First-principles data

1. CuSrO6I (P312): GGA-PBEsol G_VRH 43.85 GPa, modulus of elasticity (Hill average) 113.8 GPa, elastic modulus C11 188.8 GPa, elastic modulus C12 85.17 GPa, elastic modulus C13 54.81 GPa, elastic modulus C33 114.0 GPa